DFT results

According to r2SCAN+rVV10, BaGeP₂ (space group I4̄2d) has a bulk modulus of 54 GPa.